NbKO2 (P63/mmc) was studied in r2SCAN+rVV10, where its EFG asymmetry parameter η at K equals 0.00 and its ³⁹K quadrupole coupling constant C_Q equals 11.59 MHz.